According to PET-MAD-S 1.6 (machine-learned potential), Sr2HfS4 [Pbam] has a ΔEf of -2.22 eV per atom.
At the DFT (PBEsol) level, Ag2Pd4Al [P1] shows a ΔEf of -0.32 eV per atom.
At the RPA@r²SCAN level, Ca2PdPtO6 [P312] shows a ΔEf of -1.63 eV per atom.
At the PET-OMat-S (machine-learned potential) level, ZrSiSe4 [I41/a] shows a ΔEf of -0.68 eV per atom.
According to PET-OMAD-S (machine-learned potential), HfZr2ZnP [Cmc21] has a ΔEf of -0.69 eV per atom.
According to MACE-MPA-0 (machine-learned potential), Y3LuNi16Cd4 [P-43m] has a ΔEf of -0.35 eV per atom.
At the LAK level, PbHf2ZrO7 [P21/m] (remark: doubtful: it includes the strain energy of another functional's geometry) shows a ΔEf of -3.44 eV per atom.
According to vdW-DF3-opt2, Ti4SnPN2 [P-6m2] (remark: doubtful: it includes the strain energy of another functional's geometry) has a ΔEf of -1.41 eV per atom.